Simulation summary

CuSbF7 (No. 74) by r²SCAN => mean atomic volume 15.7 Å^3/atom